Simulation summary

cubic sodium sulphide
functional: GW (G0W0@PBE)
calculated band gap: 4.2 eV

boron nitride (F-43m), at 2 GPa
functional: GGA-PBEsol
elastic modulus C44: 461.8 GPa
polycrystalline Poisson's ratio ν (Hill average): 0.126
longitudinal wave velocity of the polycrystalline aggregate: 16.10 km s⁻¹
transverse elastic wave velocity in the polycrystal: 10.54 km s⁻¹
Debye temperature from elastic constants: 1909 K
measured: BN (cubic, F-43m) at ambient pressure: C44 = 480 GPa, Poisson's ratio = 0.12, longitudinal speed of sound = 16365 m/s, or 16.365 km/s (polycrystal, sintered single-phase compact); BN (zinc blende, F-43m) at ambient pressure: transverse speed of sound = 10780 m/s (average calculated from measured elastic moduli); BN (zincblende, F-43m) at ambient pressure: Debye temperature = 1700 K

As1 F1 Sr1 Zn1 (P4/nmm)
functional: GGA-PBEsol
electron effective mass: 0.22 mₑ

ordered Ga0.5Al0.5P (P3m1), -2% biaxial strain in the (0001) plane
functional: rev-vdW-DF2
volume: 20 Å³ per atom